DFT results

ceria (CeO2), Si_i defect
functional: DD-RSH-CAM
remark: a lower state may be missing; this method missed its lab check on levels
E_ZPL (hole capture, initial charge +3): 3.30 eV
reorganisation energy λ for hole capture by a centre of charge +3: 1.12 eV
⟨ħω⟩ (h⁺ capture, initial q = +3): 67 meV
lower-bound estimate of the Huang–Rhys parameter S for hole trapping in charge state +3: 16.6
classical barrier height Eb for nonradiative h⁺ capture at q = +3: 1.06 eV
PL band maximum ħω_max for radiative capture of a VBM hole in charge state +3: 2.18 eV

B-niobium pentoxide [C2/c], C_i defect
functional: HSE06
remark: a lower state may be missing; this method missed its lab check on levels
E_ZPL (hole capture, initial charge +3): 3.40 eV
reorganisation energy λ for hole capture by a centre of charge +3: 1.04 eV
⟨ħω⟩ (h⁺ capture, initial q = +3): 89 meV
lower-bound estimate of the Huang–Rhys parameter S for hole trapping in charge state +3: 11.7
classical barrier height Eb for nonradiative h⁺ capture at q = +3: 1.33 eV
PL band maximum ħω_max for radiative capture of a VBM hole in charge state +3: 2.35 eV